According to r²SCAN, BaPtZn [Pnma, no. 62] has an energy of formation of -0.69 eV/atom.
According to r2SCAN+rVV10, SrLa₂Se₄ [Cmcm, no. 63] has an energy of formation of -2.30 eV/atom.